Calculated properties

Q: What does LDA give for Al₂PtRh (space group Pmmm)?
A: The heat of formation is -1.03 eV atom⁻¹.

Q: What does PET-OMat-S (machine-learned potential) give for YLaCa₄N₄ (space group P2/m)?
A: The heat of formation is -1.07 eV atom⁻¹.